DFT results

| crystal | case | method | remark | result |
|---|---|---|---|---|
| O-vacancy defect in a-In-Ga-Zn-O of metal composition In:Ga:Zn = 2:1:3 (atomic) | structure 6, 162 atoms per cell | HISS + transition-state theory with r2SCAN prefactors | a learned potential made the glass; not checked against measurements; the highest saddle's energy is only estimated | activation energy of diffusion for the defect in the +2 charge state, 100–400 °C 1.49 eV; Arrhenius pre-exponential of the diffusivity as log10(D_0 in cm²/s), q = +2, T = 100–400 °C -2.0 |
| H_i in a-Ga-Zn-O (Ga:Zn = 1:2) | structure 5, 156 atoms per cell | HSE06 + transition-state theory with r2SCAN prefactors | a learned potential made the glass; the activation energy is too high, to judge by measurements | activation energy of diffusion for the defect in the +1 charge state, 100–400 °C 1.37 eV; Arrhenius pre-exponential of the diffusivity as log10(D_0 in cm²/s), q = +1, T = 100–400 °C -1.8 |
| oxygen vacancy (V_O) in amorphous indium zinc oxide with In:Zn = 1:3 | averaged over samples | HSE06 + transition-state theory with r2SCAN prefactors | a learned potential made the glass; not checked against measurements | activation energy of diffusion for the defect in the +2 charge state, 100–400 °C 1.27 eV |
| oxygen vacancy (V_O) in amorphous indium gallium oxide with In:Ga = 1:2 | structure 3, 180 atoms per cell | HISS + transition-state theory with r2SCAN prefactors | a learned potential made the glass; not checked against measurements; the highest saddle's energy is only estimated | activation energy of diffusion for the defect in the +2 charge state, 100–400 °C 1.07 eV; Arrhenius pre-exponential of the diffusivity as log10(D_0 in cm²/s), q = +2, T = 100–400 °C -1.0 |
| hydrogen interstitial in low-density a-InGaZnO4 with a density of 5.24 g cm⁻³ | structure 2, 168 atoms per cell | r2SCAN + transition-state theory | a learned potential made the glass; the activation energy is too high, to judge by measurements | activation energy of diffusion for the defect in the +1 charge state, 100–400 °C 0.95 eV; Arrhenius pre-exponential of the diffusivity as log10(D_0 in cm²/s), q = +1, T = 100–400 °C -2.7 |
| O-vacancy defect in a-In-Ga-Zn-O of metal composition In:Ga:Zn = 4:2:3 (atomic) | structure 3, 168 atoms per cell | r2SCAN + transition-state theory | a learned potential made the glass; not checked against measurements; corrected for the glass's own relaxation | activation energy of diffusion for the defect in the +2 charge state, 100–400 °C 1.45 eV; Arrhenius pre-exponential of the diffusivity as log10(D_0 in cm²/s), q = +2, T = 100–400 °C -0.1 |
| amorphous indium gallium zinc oxide (In:Ga:Zn = 3:1:2 in atomic ratio) with interstitial hydrogen | structure 2, 168 atoms per cell | HISS + transition-state theory with r2SCAN prefactors | a learned potential made the glass; the activation energy is too high, to judge by measurements; the highest saddle's energy is only estimated | activation energy of diffusion for the defect in the +1 charge state, 100–400 °C 1.44 eV; Arrhenius pre-exponential of the diffusivity as log10(D_0 in cm²/s), q = +1, T = 100–400 °C -1.2 |
| H_i in a-In-Zn-O (In:Zn = 1:5) | structure 4, 150 atoms per cell | HISS + transition-state theory with r2SCAN prefactors | a learned potential made the glass; the activation energy is too high, to judge by measurements | activation energy of diffusion for the defect in the +1 charge state, 100–400 °C 1.10 eV; Arrhenius pre-exponential of the diffusivity as log10(D_0 in cm²/s), q = +1, T = 100–400 °C -2.6 |